First-principles data

crystal  system  functional  remark  0 K thermochemical limit for the reaction [eV]
gas-phase dissociative ionization e⁻ + Au(PMe3) → Au⁺ + PMe3 + 2 e⁻  -  CCSD(T)//ωB97X-D3(BJ)  not checked against measurements  10.55
dissociative electron ionisation of an isolated ScS molecule into Sc⁺, neutral S and 2 outgoing electrons  -  CCSD(T)//ωB97X-D3(BJ)  not checked against measurements; a large triples correction  11.35
gas-phase ion-pair formation e⁻ + AlCpCl → AlCl⁺ + Cp⁻ + e⁻  -  r2SCAN-D4//ωB97X-D3(BJ)  not checked against measurements  9.11
the gas-phase dissociative ionization e⁻ + BH(NHMe)2 → B(NHMe)2 + H⁺ + 2 e⁻  -  CCSD(T)//ωB97X-D3(BJ)  not checked against measurements  18.19
gas-phase ion-pair formation e⁻ + RuMeCl → RuCl⁺ + CH3⁻ + e⁻  -  B2GP-PLYP-D3(BJ)//ωB97X-D3(BJ)  not checked against measurements; a ground state's spin is unsure  10.39
electron-induced heterolytic dissociation Ir(CO)(N2) → Ir(N2)⁻ + CO⁺ in the gas phase  -  B2GP-PLYP-D3(BJ)//ωB97X-D3(BJ)  not checked against measurements; a ground state's spin is unsure  15.58
gas-phase dissociative ionization e⁻ + AlMe2(OH2) → AlMe(OH2) + CH3⁺ + 2 e⁻  -  CCSD(T)//ωB97X-D3(BJ)  not checked against measurements  11.88
dissociative attachment process e + AlCl(PH3) → Cl⁻ + Al(PH3) in the gas phase  -  PBE0-D3(BJ)//ωB97X-D3(BJ)  not checked against measurements  1.31
the gas-phase dissociative electron attachment e⁻ + HfClBr3 → HfClBr2⁻ + Br  -  ωB97M-V//ωB97X-D3(BJ)  not checked against measurements  3.07
gas-phase dissociative ionization e⁻ + i-C4H10 → tBu⁺ + H + 2 e⁻  parent molecule: isobutane  ωB97M-V//ωB97X-D3(BJ)  -  10.66
the gas-phase dissociative ionization e⁻ + PFCl2 → PCl2 + F⁺ + 2 e⁻  -  CCSD(T)//ωB97X-D3(BJ)  not checked against measurements  22.32
gas-phase dissociative electron attachment e⁻ + CH2OMe → OCH3⁻ + CH2  parent molecule: methoxymethyl radical  ωB97M-V//ωB97X-D3(BJ)  not checked against measurements  2.69
gas-phase dissociative ionization e⁻ + SiH(OEt)2 → Si(OEt)2 + H⁺ + 2 e⁻  -  B2GP-PLYP-D3(BJ)//ωB97X-D3(BJ)  not checked against measurements  15.28
OH⁻ formation from Hf(OH)3 by gas-phase DEA with loss of neutral Hf(OH)2  -  r2SCAN-D4//ωB97X-D3(BJ)  not checked against measurements  4.25
dissociative electron capture by gaseous MoCl2(OH) to form the MoCl2⁻ anion and neutral OH  -  r2SCAN-D4//ωB97X-D3(BJ)  not checked against measurements  1.93
the gas-phase dissociative electron attachment e⁻ + WH2F → WH2⁻ + F  -  B2GP-PLYP-D3(BJ)//ωB97X-D3(BJ)  not checked against measurements  5.22
gas-phase ion-pair formation e⁻ + MoO2Cl(OEt) → MoO2(OEt)⁺ + Cl⁻ + e⁻  -  CCSD(T)//ωB97X-D3(BJ)  not checked against measurements; some of this molecule's thresholds have a large triples correction  9.19
the gas-phase dissociative electron attachment e⁻ + CF3CF=CH2 → CF3⁻ + CH2=CF  parent molecule: 2,3,3,3-tetrafluoropropene  r2SCAN-D4//ωB97X-D3(BJ)  not checked against measurements  2.71
the gas-phase dissociative electron attachment e⁻ + SnMe3(CH2tBu) → SnMe3 + CH2tBu⁻  -  PBE0-D3(BJ)//ωB97X-D3(BJ)  not checked against measurements  2.80
ionizing electron–CH2FCHF2 collision producing CHF2 + CH2F⁺ + 2e in the gas phase  parent molecule: 1,1,2-trifluoroethane  PBE0-D3(BJ)//ωB97X-D3(BJ)  -  12.97
the gas-phase dissociative ionization e⁻ + ZnBrI → ZnBr⁺ + I + 2 e⁻  -  ωB97M-V//ωB97X-D3(BJ)  not checked against measurements  11.81
PF3⁻ formation from Ru(CO)3(PF3) by gas-phase DEA with loss of neutral Ru(CO)3  -  B2GP-PLYP-D3(BJ)//ωB97X-D3(BJ)  not checked against measurements  2.16
gas-phase ion-pair dissociation e⁻ + TaCl5(PH3) → TaCl4(PH3)⁺ + Cl⁻ + e⁻  -  PBE0-D3(BJ)//ωB97X-D3(BJ)  not checked against measurements  6.91
gas-phase ion-pair formation e⁻ + GeMe3(OSiH3) → GeMe2(OSiH3)⁺ + CH3⁻ + e⁻  -  PBE0-D3(BJ)//ωB97X-D3(BJ)  not checked against measurements  9.90
gas-phase dissociative electron attachment e⁻ + ZnH(NMe2) → ZnH + NMe2⁻  -  CCSD(T)//ωB97X-D3(BJ)  not checked against measurements  2.70
gas-phase dissociative ionization e⁻ + RuCpMe → RuCp + CH3⁺ + 2 e⁻  -  PBE0-D3(BJ)//ωB97X-D3(BJ)  not checked against measurements  12.87
gas-phase dissociative electron attachment e⁻ + ZnHMe → ZnH + CH3⁻  -  ωB97M-V//ωB97X-D3(BJ)  not checked against measurements  3.10
gas-phase ion-pair formation e⁻ + PH2(vinyl) → PH2⁻ + C2H3⁺ + e⁻  -  ωB97M-V//ωB97X-D3(BJ)  not checked against measurements  10.70
dissociative attachment process e + ZrCl2Br → Cl + ZrClBr⁻ in the gas phase  -  PBE0-D3(BJ)//ωB97X-D3(BJ)  not checked against measurements; a ground state's spin is unsure  3.90
the gas-phase dissociative electron attachment e⁻ + MgEt(OH) → MgEt + OH⁻  -  r2SCAN-D4//ωB97X-D3(BJ)  not checked against measurements  2.89
gas-phase dissociative electron attachment e⁻ + Sn(nBu)Cl2 → Sn(nBu)Cl⁻ + Cl  -  PBE0-D3(BJ)//ωB97X-D3(BJ)  not checked against measurements  1.40
the gas-phase ion-pair formation e⁻ + ZrF(OH)3 → Zr(OH)3⁺ + F⁻ + e⁻  -  CCSD(T)//ωB97X-D3(BJ)  not checked against measurements  9.76